r²SCAN predicts that Co7Zn4Si (Immm) has a ρ of 8.54 g/cm³, an energy relative to the most stable decomposition products of 88 meV/atom, a cohesive energy of the solid of 3.67 eV atom⁻¹ and a D(EF) of 0.49 per eV per atom.
r²SCAN predicts that Li4GaAl3O8 (R-3m) has a ρ of 3.88 g/cm³, an energy relative to the most stable decomposition products of 18 meV/atom and a cohesive energy of the solid of 5.43 eV atom⁻¹.
r²SCAN gives Sc6Zr3Ti7N16 (R-3m) (no spin) a ρ of 5.39 g/cm³ and a D(EF) of 0.345 per eV per atom.
r²SCAN gives Mg3In36CrN40 (Pm) (no spin) a ρ of 6.51 g/cm³ and a cohesive energy of the solid of 3.73 eV atom⁻¹.
Measurements on BaAg2SiSe4 (I-42m) find a density of 5.631 g/cm³ (tetragonal, calculated from X-ray cell). r²SCAN gives BaAg2SiSe4 (I-42m) a ρ of 5.51 g/cm³, an energy relative to the most stable decomposition products of -14 meV/atom and a cohesive energy of the solid of 3.75 eV atom⁻¹.
r2SCAN+rVV10 gives cadmium hydroxide fluoride (Cd(OH)F) (R3m) a ρ of 4.87 g/cm³, an energy relative to the most stable decomposition products of 43 meV/atom and a cohesive energy of the solid of 3.53 eV atom⁻¹.
r²SCAN predicts that Hf4Ge3 (I-43d) has a ρ of 11.62 g/cm³, an energy relative to the most stable decomposition products of 76 meV/atom, a cohesive energy of the solid of 5.98 eV atom⁻¹ and a D(EF) of 0.54 per eV per atom.
r²SCAN gives K6O(OH)4 (P63mc) a ρ of 2.27 g/cm³ and a cohesive energy of the solid of 3.23 eV atom⁻¹.